Compound & Case & Functional & Remark & Result \\
\hline
Ca-Zr codoped zincblende AlN with 16.7% and 16.7% of the cations replaced, respectively & stress-free, one quasi-random Al32Ca8Zr8N48 cell & r²SCAN+rVV10 & not checked against measurements & E − E$_{wz}$ 75.0 meV per formula unit \\
InGaZnO$_4$ quenched into the amorphous state at 3 K ps⁻¹ & O atom (bonded to 3 In and 1 Ga; 2.60 Å from the defect) at an O vacancy holding one H (charge +1; as H on metal; the missing O was bonded to 2 In, 1 Ga and 1 Zn; nearest metals In at 2.1 Å, Zn at 2.2 Å, Ga at 2.2 Å, In at 2.8 Å and Ga at 3.3 Å) & HSE06 on r²SCAN geometries & such values missed their lab check; a learned potential made the glass; includes a lasting rearrangement of the glass; the sign means little, as η is near 1 & ¹⁷O C_Q 3.53 MHz \\
unsupported (001) nanosheet comprising 4 cationic layers of orthorhombic Pca21-HfO$_2$ & polar axis c, with 1 × (F⁻ added on the positive face and O replaced by F on the negative face) per 26 Å² cell & HSE06 on r²SCAN+rVV10 geometries & not checked against measurements & surface energy (mean of both faces, relative to the crystal and free HF and H2O at 0 K) 1.06 J/m²; total energy referenced to the monoclinic (P21/c) bulk crystal and isolated HF and H$_2$O at T = 0 K 505.1 meV per cation; E$_{rel}$ of the parent crystal (reference: bulk monoclinic P21/c) 72.4 meV per cation; vacuum level difference between the polar faces (positive minus negative) -1.09 eV \\
H loss from cyclo[CCCH$_2$CH$_2$CH(O)CHCH$_2$CH$_2$]* to the surface, giving cyclo[CCCH$_2$CH$_2$CCH(O)CH$_2$CH$_2$]* + H*, on Ir(211) & - & harmonic transition-state theory on rev-vdW-DF2 & this method missed its lab check on barriers & log10 of the forward rate constant in s⁻¹ at 200 °C 5.7; log10 of the forward rate constant in s⁻¹ at 300 °C 7.0; log10 of the forward rate constant in s⁻¹ at 400 °C 7.9; log10 of the reverse reaction rate per site in s⁻¹ at unit coverages and 300 °C 4.9 \\